crystal & case & method & remark & defect-induced Al 2p core-level binding energy shift (initial-state approximation, single atom at 3.4 Å from the defect centre, higher-valued of 2 groups there) [eV] & initial-state shift in the 1s binding energy of one oxygen atom caused by the defect centered 3.8 Å away [eV] & initial-state shift in the 2p binding energy of one silicon atom caused by the defect centered 3.8 Å away [eV] & initial-state shift in the 2p binding energy of one aluminum atom caused by the defect centered 3.9 Å away [eV] \\
\hline
a-Al2O3/a-SiO2 stack & O vacancy with added F (charge +1; 0.3 Å into the amorphous Al2O3 from the interface; nearest its centre are F at 0.0 Å, Si at 1.6 Å and Al at 2.0 Å) in a stack & PBEsol on HSE06 geometries & atoms' shifts narrowly missed their lab check; one small model of the interface; includes a wider rearrangement of the stack & 0.85 & 0.19 & 0.75 & 0.99 \\